First-principles data

Mo7 Ta1 [P4/mmm], neutral V_{Mo} defect (site 3 of 4), cell size N_atoms = 32; HSE06; density of states N(E) averaged over approximately EF ± 0.4 eV 0.496 states/eV per atom
(100) ε-HFeO2 surface, film thickness 8.3 Å; r2SCAN+rVV10; ionization potential (IP) 5.89 eV
Cu1 Hf1 In1 S2 Se1 [P2_1/m]; r²SCAN; mean separation ⟨d⟩ between selenium and its 3 closest neighbors 2.733 angstrom; mean separation ⟨d⟩ between sulfur and its 3 closest neighbors 2.408 angstrom
In1 Sn1 Zr1 [Cmcm], neutral V_{In} defect, cell size N_atoms = 36; r2SCAN+SOC; density of states N(E) averaged over approximately EF ± 0.4 eV 0.460 states/eV per atom
InGaAl10Sb2As10 [Fmm2]; MACE-MPA-0 (machine-learned potential); bulk modulus K 71 GPa
Ag1 Pd1 Sr1 [Imma]; r²SCAN; Debye temperature from elastic constants 223.1 K
(101) Al2 Co3 W1 surface [P4/mmm], film thickness 5.3 Å; PBEsol; computed E_gap 0.00 eV
1T-TaS2; LDA; density of states N(E) averaged over approximately EF ± 0.4 eV 0.471 states/eV per atom
(001) rocksalt PbPo surface, film thickness 9.9 Å; WC (remark: doubtful: it includes the strain energy of another functional's geometry); surface formation energy 0.26 J/m^2
GeSbTe3 [R-3], sheet, 1 layer; LDA; ionization potential (IP) 5.16 eV
Mo1 Pt4 Rh4 [I4/mmm]; PBEsol; average volume per atom 14.3 Å^3/atom
ZrTiC [C2/m], (001) surface, 10.8 Å film; PBEsol+DMFT; maximum long-time d-shell magnetic moment in the paramagnetic phase 0.115 μB; highest instantaneous on-site magnetic moment of the d electrons 1.558 μB; quasiparticle mass renormalisation 1.060
Ge1 La2 Ni1 O6 [C2/m], neutral Li_{i} defect, cell size N_atoms = 30; r²SCAN (remark: not the ground state); maximum host-atom displacement 0.552 angstrom
I1 Mg1 Sb1 Se2 [C2/m]; HSEsol; computed E_gap 1.84 eV
MgO [P63mc], (11-20) surface, 4.9 Å film; HSE06; computed E_gap 4.14 eV; vs experiment: bulk MgO (Fm-3m): band gap = 7.7 eV (direct, optical)
NbNiAs [Pnma]; SG4; density of states N(E) averaged over approximately EF ± 0.4 eV 0.418 states/eV per atom
YRe4Si2 [P42/mnm]; r²SCAN; density of states N(E) averaged over approximately EF ± 0.4 eV 0.449 states/eV per atom
Cu2 Fe1 Mn1 Te4 [P-42m]; N12 (remark: not the ground state); net magnetization 0.56 μ_B/atom
YSc2Pd4Zn [R-3m]; r²SCAN; heat of formation -0.82 eV/atom
C1 P2 Zn1 [I-42d]; PET-OMAD-S (machine-learned potential); bulk modulus K 34 GPa
Ba2 Se3 [Cmc2_1], neutral V_{Ba} defect, selenium-rich, 30 atoms/cell; r2SCAN+D3(BJ)+SOC (remark: doubtful: it includes the strain energy of another functional's geometry); E_form 0.51 eV
Ba1 O3 Ti1 [C222_1], Li_{Ti} defect (site 1 of 2), sublattice concentration 1/6; HSE06; computed largest eigenvalue gap in the neighborhood of the Fermi level 2.528 eV; computed energy separation between the highest filled and lowest empty states 0.000 eV; net magnetic moment of the simulation cell (spin only) 3 μB; largest atomic spin magnetic moment 0.424 μB; vs experiment: undoped Ba1 O3 Ti1 (tetragonal, P4mm): band gap = 3.3 eV
Cs3 K1 Ni1 O4 [Cm]; r²SCAN; heat of formation -1.22 eV/atom
Co1 Fe3 Mn1, (010) thin film, ~8 Å thick, indexed on the ordered crystal's axes; PBEsol; density of states N(E) averaged over approximately EF ± 0.2 eV 1.265 states/eV per atom; spin polarization near EF 13.31 %; largest atomic spin magnetic moment 2.484 μB